DFT results

crystal, space group, case, theory, remark, result, experimental value
Ba2LaNbO6, C2/m, +2% uniaxial strain along [010], r2SCAN, -, unit cell dimension a 10.50 Å; length of lattice vector b 6.214 Å; lattice constant c 6.120 Å; ρ_calc 6.127 g/cm3; mean NN distance 2.179 Å; shortest bond length from Nb to its first coordination sphere 2.000 Å, -
Ca₂SnTe₃, "Immm, no. 71", -, PBEsol, -, effective mass of electrons 0.12 m_0, -
CaCdGa3, F222, -, rev-vdW-DF2, -, average DOS within approximately ±0.4 eV of the Fermi level 0.246 states/eV per atom, -
digallium pentatelluride (Ga₂Te₅), "I4/m, no. 87", -, r2SCAN, -, cell volume per atom 32.7 A^3/atom, -
PbGe₇, "I4̄2m, no. 121", -, PET-OMat-S (machine-learned potential), "metallic, and in good metals electrons carry most of the heat; the lattice part leaves out scattering by electrons, so may be too high", lowest optical-branch frequency at the BZ center (negative for an imaginary mode) 53.00 cm-1; mean phonon thermal conductivity κph at a temperature of 300 K 12.36 W m-1 K-1; κ_lat ⊥ c at 300 K 13.21 W m-1 K-1; κL along the c axis at 300 K 10.65 W m-1 K-1; average κL at 300 K (isotopically pure) 12.90 W m-1 K-1, -
MgHfRhGa, "F4̄3m, no. 216", -, LDA, -, cell volume per atom 16.1 A^3/atom, -
hcp ruthenium metal, "P6₃/mmc, no. 194", -, r2SCAN, -, unit cell dimension a 2.709 Å; lattice constant c 4.264 Å; ρ_calc 12.39 g/cm3; mean NN distance 2.644 Å, "a = 2.71, c = 4.28 Å (hexagonal), density = 12.36 g/cm³ (298 K, X-ray)"
zincblende aluminum nitride, -, "+2% biaxial strain in (001), no Poisson relaxation", G0W0+BSE, -, BSE refractive index at 589 nm 2.292, "unstrained AlN (P63mc): refractive index = 2.11 (at 1550 nm, 300 K)"
CuPt-ordered Ga2AsSb, R3m, +3% biaxial strain in the (0001) plane, r2SCAN, doubtful: the gap is so narrow that the bands may be crossed or inverted, theoretical energy band gap 0.07 eV, "unstrained GaAs0.5Sb0.5 (alloy, F-43m): band gap = 0.81 eV"
V₄CN₃, "Cmm2, no. 35", -, revTPSS, -, average DOS within approximately ±0.2 eV of the Fermi level 0.583 states/eV per atom, -
zinc silicon nitride (ZnSiN₂), "I4̄2d, no. 122", "biaxial ε∥ = +2%, (110) plane", HSE06, -, theoretical lowest direct bandgap 4.699 eV; strain-induced change in total energy 11.27 meV per atom; average in-plane stress (σxx + σyy)/2 (tensile > 0) 8.614 GPa, -
Rb₂NaInI₄, "P2/m, no. 10", "biaxial ε∥ = -0.75%, (100) plane", HSE06, -, theoretical lowest direct bandgap 3.589 eV, -